| Formula | Symmetry | Case | Method | Remark | Surface energy [J/m2] |
|---|---|---|---|---|---|
| MgTe3 | P-421m | (100) surface plane, film 7.8 angstroms in thickness | r2SCAN | doubtful: the cells may differ in a second way, such as a distortion that only some of them made, so their differences needn't come from the stated change | 0.02 |
| beta-Cu2HgI4 | I-42m | (101) surface, 5.4 Å film | r2SCAN | - | 0.11 |
| IrNiSi2 | Pmc21 | (010) surface plane, film 17.9 angstroms in thickness | MACE-MPA-0 (machine-learned potential) | - | 2.41 |
| Co6MoSi6 | P6/mmm | (10-11) surface, 7.3 Å film | PBE | - | 2.06 |